Crystal, System, Theory, Remark, Result
amorphous SiO2 with 4.1 OH per nm², "tris(tert-butoxy)(hydroxy)silane adsorbed on a full inhibitor layer of (dimethylamino)trimethylsilane (bound by SiMe3(NMe2) + H* → SiC3H9* + C2H7N; 2.8 per nm²), less one molecule per cell,, 1.45 nm² cell", transition-state theory on rev-vdW-DF2//r2SCAN+rVV10, not checked against measurements; one patch of a glass that a learned potential made; the slab has a lower form; with estimated vibrations, Arrhenius activation energy of molecular desorption at 250 °C 0.75 eV; log10 of the molecular desorption rate constant in s⁻¹ at 150 °C 10.7; log10 of the molecular desorption rate constant in s⁻¹ at 250 °C 12.4
amorphous HfO2 with 6.7 OH per nm², "SiH3Cl adsorbed, 1.19 nm² cell", rev-vdW-DF2//r2SCAN+rVV10, not checked against measurements; one patch of a glass that a learned potential made, non-dissociative adsorption energy (negative if bound) -0.51 eV